{"formula": "asymmetric Σ3 (771)/(113) tilt boundary about [11̄0] in rock-salt-structured TiN", "xc": "RPBE", "remark": "not checked against measurements", "interfacial energy of the grain boundary [J m⁻²]": 1.382}
{"formula": "sigma-3 [11̄0] tilt boundary joining the (11 11 4̄) plane of one bcc Mo grain to the (1 1 16) plane of the other", "xc": "r2SCAN", "remark": "this method missed its lab check", "specific grain boundary energy [J m⁻²]": 1.508, "area-normalized excess volume [Å]": 0.17}